## low-density a-InGaZnO4 model with ρ = 5.24 g·cm⁻³, In atom (neighbours O at 2.06, 2.13, 2.13, 2.17 and 2.21 Å; nearest metal Zn at 2.91 Å; 6.48 Å from the defect) at an O vacancy holding one H (charge 0; as H on metal; the missing O was bonded to 1 In, 1 Ga and 1 Zn; nearest metals Zn at 1.9 Å, In at 2.3 Å, Ga at 3.2 Å, In at 3.7 Å and In at 3.8 Å)
LAK on r²SCAN geometries results
remark: a learned potential made the glass; it may ionize in a larger cell; this form is never the stable one in HSE06
l = 0 component of the spin population in the atom's PAW augmentation sphere: 0.013 electrons
p contribution to the atom's net spin in its projector augmented-wave (PAW) sphere: 0.001 electrons
l = 2 spin population in the atom's PAW augmentation sphere: 0.000 electrons

## Pd [Fm-3m], H_{i} migration, tunneling neglected
r²SCAN+rVV10 + harmonic transition-state theory on rescaled r²SCAN geometries and vibrations results
remark: the same calculation in r2SCAN missed its lab check on activation energies; run without spin, though r2SCAN would give the crystal moments
log10 of the diffusion coefficient in m²/s at 100 °C: -10.1
log10 of the diffusion coefficient in m²/s at 400 °C: -8.8
log10 of the diffusion coefficient in m²/s at 800 °C: -8.3
diffusion E_a (local Arrhenius slope, 400 °C): 0.20 eV
base-10 logarithm of the Arrhenius prefactor for diffusion in m²/s at 400 °C: -7.3

## K–Ta pair (neutral atoms, isolated), pair potential normalized to the Coulomb repulsion of the bare nuclei, lowest electronic state obtained
scalar-relativistic r²SCAN results
remark: not checked against measurements
φ(r = 0.3 Å): 0.120
φ(r = 0.35 Å): 0.0934
φ(r = 0.4 Å): 0.0735
φ(r = 0.45 Å): 0.0579
φ(r = 0.5 Å): 0.0460
φ(r = 0.6 Å): 0.0304

## amorphous In-Ga-Zn oxide (In:Ga:Zn = 1:2:1), O atom (bonded to 1 In, 1 Ga and 2 Zn; 3.75 Å from the defect) at interstitial H (charge +1; as a hydroxyl; nearest metals Zn at 2.4 Å, Zn at 2.5 Å, Zn at 2.7 Å, Ga at 3.1 Å and Ga at 3.1 Å)
LAK on r²SCAN geometries results
remark: such values missed their lab check; a learned potential made the glass
¹⁷O quadrupole coupling C_Q (eQV_zz/h): -1.97 MHz

## aqueous conversion of [Cu(H2PO2)(H2O)5]⁺ (octahedral, doublet, ligand bound by 1 O) to [Cu(H2PO2)(H2O)4]⁺ (square pyramidal, doublet, ligand bound by 1 O), balanced by liquid water; ligand, in any protonation state: hypophosphite
PBE0-D3(BJ)/SMD//B3LYP-D4 with no outer waters results
remark: not checked against measurements
change in standard Gibbs free energy at 25 °C: 0.1 kJ mol⁻¹

## three-coordinated Si dangling-bond site (neighbours: two Si, one O) near the interface of Al-doped HfO2/SiO2 on a Si(001) substrate, top interface SiO2/Si(001), no. 1, 0.6 Å on the Si side
HSE06 results
remark: one site in one model; one charge is only metastable; this method failed its lab check
ε_vert(-1→0) − E_V(Si): 0.68 eV
E(q = 0, geometry of q = -1) − E(q = 0, relaxed geometry): 0.52 eV
ΔQ between the relaxed geometries of charge states 0 and -1: 2.9 amu^½ Å

## gas-phase ion-pair formation e⁻ + InMe3(OH2) → InMe2(OH2)⁺ + CH3⁻ + e⁻
r²SCAN-D4//ωB97X-D3(BJ) results
remark: not checked against measurements
thermochemical onset at 0 K: 7.87 eV

## monoclinic ZrO2(-111), hydroxylated (4.5 bridging OH per nm²), reaction O-H* + Hf(MeCp)2Me2 → O-Hf(MeCp)2Me* + CH4 (Hf(MeCp)2Me2 = dimethylbis(methylcyclopentadienyl)hafnium), 1.33 nm² of surface per supercell
optB88-vdW//r²SCAN+rVV10 results
remark: r2SCAN+rVV10 missed its lab check on barriers; a lower path may exist
activation barrier relative to the adsorbed state: 0.50 eV
E_TS − E(separated reactants): -0.70 eV

## reaction (Cp)* → CHCHCHCHCH* on Al/Rh-terminated RhAl(110)
rev-vdW-DF2 results
remark: this method missed its lab check
E_TS − E_IS, with the adsorbed reactant as initial state: 1.66 eV

## cubic GaP, Si in an interstitial position, +2 charge state, excluding phonon scattering by free carriers
r²SCAN + T-matrix and Boltzmann transport results
remark: this method missed its lab check on dopants that give free carriers; the defect's scattering is probably a little low
k_L (300 K, defect conc. 1e17 cm⁻³): 104 W/mK
lattice thermal conductivity at 300 K for a defect concentration of 1 × 10¹⁸ cm⁻³: 102 W/mK
phonon thermal conductivity at 300 K and a defect density of 1 × 10¹⁹ cm⁻³: 90.6 W/mK
phononic thermal conductivity at 300 K with 1 × 10²⁰ defects per cubic centimeter: 54.8 W/mK
κ_L at 300 K with 1 × 10²¹ defects/cm³: 25.1 W/mK

## interstitial hydrogen near the SiO2/Si(110) heterointerface, 0.2 Å into the Si from interface 1, bonded to 1 Si at charge +1, bonded to 1 Si at charge -1
HISS results
remark: one site in one model; its depth differs with its charge; the same calculation in HSE06 missed its lab check
thermodynamic charge-state transition energy (+1/-1) from the top of the silicon valence band: 1.28 eV

## 4H-SiC [P63mc], Mo-for-Si substitution, Si_k site, net magnetic moment 1 μB when the charge is +1 and 2 μB when it is 0
HSE06 results
remark: such barriers missed their lab check, and real ones can be far lower
classical electron-capture energy barrier from the crossing of the configuration-coordinate curves, initial charge +1: 2.32 eV
Marcus activation energy for electron capture by the defect in charge state +1: 1.94 eV
Marcus barrier height for hole trapping at the defect with charge 0: 0.55 eV

## acetylacetone (enol) adsorbed on amorphous SiO2 with 4.1 Si-CH3 per nm², not dissociated, surface concentration 0.69E14 cm-2
rev-vdW-DF2//r²SCAN+rVV10 results
remark: not checked against measurements; one small patch, and a learned potential made the glass; at best metastable, as a reacted form is lower in r2SCAN+rVV10
adsorption energy (negative if bound): -0.55 eV

## clean TiN(100), reaction Ru(tmm)(CO)3 → Ru(tmm)(CO)2* + CO* (Ru(tmm)(CO)3 = tricarbonyl(trimethylenemethane)ruthenium) at a full inhibitor layer of CF3COOH (bound by CF3COOH → C2O2F3* + ½ H2; 5.6 per nm²), surface cell area 1.78 nm², p = 10 Pa
transition-state theory on r²SCAN+rVV10 results
remark: not checked against measurements; from a constrained structure, not a true saddle; its electronic state is in doubt; with estimated vibrations
E_a(from adsorbed state, 250 °C) in the Arrhenius rate law: 5.60 eV
log10 of the frequency factor for reaction of the adsorbed molecule in s⁻¹ at 250 °C: 11.3
log10 of the first-order rate constant for reaction of the adsorbed species, in s⁻¹, at 250 °C: -42.7

## O vacancy with 2 added H atoms near the amorphous SiO2/amorphous InGaZnO4 interface, at a depth of 0.3 Å in amorphous SiO2 from interface 1
HSE06 results
remark: one site in one model; a nearby site is lower; a lower state of another sort isn't counted; not checked against measurements
total binding energy with respect to 2 isolated H atoms (positive = stable), with the charge state held at +2: 6.44 eV
total binding energy with respect to 2 isolated H atoms (positive = stable), Fermi level at the a-InGaZnO4 conduction band edge: 6.44 eV

## Ca2MgPd2 [Immm]
r²SCAN results
remark: not checked against measurements
PDOS_Ca-s(E_F)/ΣPDOS(E_F): 32 %
PDOS_Ca-p(E_F)/ΣPDOS(E_F): 5 %
Ca-d fraction of the projected DOS at the Fermi energy: 13 %
PDOS_Mg-s(E_F)/ΣPDOS(E_F): 9 %
PDOS_Mg-p(E_F)/ΣPDOS(E_F): 6 %
PDOS_Pd-s(E_F)/ΣPDOS(E_F): 14 %

## aqueous C7H7N2⁺, singlet, protonated at ring N ×2; ligand, in any protonation state: benzimidazole
B3LYP-D4/C-PCM with no outer waters results
bond length r(N-H) at the H bearing the most positive charge: 1.020 Å
vibrational zero-point energy: 346.7 kJ mol⁻¹

## the gas-phase reaction SiMe3(dmae) → SiMe3 + dmae, dmae: 2-dimethylaminoethoxo
a collision-limit estimate on PBE0-D3(BJ) results
remark: not checked against measurements
common logarithm of an upper bound on the high-pressure-limit rate constant in s⁻¹ at 200 °C: -29.5
common logarithm of an upper bound on the high-pressure-limit rate constant in s⁻¹ at 300 °C: -20.8
common logarithm of an upper bound on the high-pressure-limit rate constant in s⁻¹ at 400 °C: -14.7

## loss of one Br atom from adsorbed SiBr3I to the surface, forming SiBr2I* and Br*, on Si-terminated TaSi2(10-12)
optB88-vdW//rev-vdW-DF2 results
remark: not checked against measurements
reaction energy for separately adsorbed reactants and products: -1.45 eV

## adsorbed NiI2 on Si-terminated NiSi2(111)
optB88-vdW//rev-vdW-DF2 results
remark: the same calculation in rev-vdW-DF2 missed its lab check
adsorption energy E_ads (negative = bound): -3.56 eV
formation energy relative to Ni(s), HI(g) and H2(g): -2.83 eV

## beta-Si3N4 [P63/m], Ge on Si's site, net spin 0 μB at charge 0 and 1 μB at charge -1
DD-r²SCAN results
remark: one charge is never the lowest (negative U); such values missed their lab check
E(q = 0, R_eq of q = -1) − E(q = 0, R_eq of q = 0): 1.78 eV
S (q = 0, from the q = -1 geometry): 36
effective phonon energy ħΩ in charge state 0, along the 0/-1 configuration coordinate: 45 meV
effective phonon energy ħΩ in charge state -1, along the 0/-1 configuration coordinate: 43 meV
0 K emission peak width (FWHM) for capture of a VBM hole by the -1 charge state: 0.72 eV

## clean Mo(110), MoO2Cl2 adsorbed on a full inhibitor layer of methanethiol (bound by MeSH → CH3S* + ½ H2; 7.8 per nm²), less one molecule per cell,, surface cell area 1.54 nm², p = 10 Pa
transition-state theory on optB88-vdW//r²SCAN+rVV10 results
remark: not checked against measurements; the inhibitors move aside, over an unknown barrier; with estimated vibrations
common logarithm of the fraction of sites occupied by the intact molecule at equilibrium at 400 °C, disregarding reactions: 0.0

## gas-phase reaction In(OiPr)3 → In(OiPr)2 + OiPr
a collision-limit estimate on CCSD(T)//PBE0-D3(BJ) results
remark: not checked against measurements
common logarithm of an upper bound on the high-pressure-limit rate constant in s⁻¹ at 200 °C: -14.3
common logarithm of an upper bound on the high-pressure-limit rate constant in s⁻¹ at 300 °C: -8.1
common logarithm of an upper bound on the high-pressure-limit rate constant in s⁻¹ at 400 °C: -3.8

## amorphous indium gallium zinc oxide with an atomic ratio of In:Ga:Zn = 5:1:3, In atom (bonded to 5 O; 3.44 Å from the defect) at an O vacancy holding one H (charge +1; as H on metal; the missing O was bonded to 3 In and 1 Zn; nearest metals In at 2.0 Å, In at 2.2 Å, Zn at 2.2 Å, In at 2.7 Å and In at 3.5 Å)
r²SCAN results
remark: such values missed their lab check, which had only other elements; a learned potential made the glass
¹¹⁵In quadrupolar coupling constant C_Q: -117 MHz
η_Q: 0.24